Computed values

We ran DFT (PBEsol) on δ′-NbN (space group P63/mmc) (under biaxial strain of -1.2% in the (0001) plane) and found that its resistivity times mean free path, ρλ (in the basal plane) is 25.26 10⁻¹⁶ Ω m², its resistivity times mean free path, ρλ (along c) is 17.44 10⁻¹⁶ Ω m², its energy relative to the unstrained cell is 7.182 meV/atom and its mean in-plane stress, positive in tension is -9.405 GPa.
When W2Mo (space group P-3m1) is calculated with DFT (PBEsol), the resistivity times mean free path, ρλ (in the basal plane) is 7.371 10⁻¹⁶ Ω m² and the resistivity times mean free path, ρλ (along c) is 7.084 10⁻¹⁶ Ω m².
When β-Sn (space group I41/amd) (4 GPa) is calculated with DFT (PBEsol), the resistivity times mean free path, ρλ (in the basal plane) is 7.601 10⁻¹⁶ Ω m² and the resistivity times mean free path, ρλ (along c) is 8.853 10⁻¹⁶ Ω m².
We ran DFT (r2SCAN) on fluorite-type AuGa2 (+3% strain applied along the [001] axis) and found that its resistivity times mean free path, ρλ (in the basal plane) is 10.97 10⁻¹⁶ Ω m², its resistivity times mean free path, ρλ (along c) is 9.360 10⁻¹⁶ Ω m², its energy relative to the unstrained cell is 2.352 meV/atom and its uniaxial stress, positive in tension is 1.327 GPa.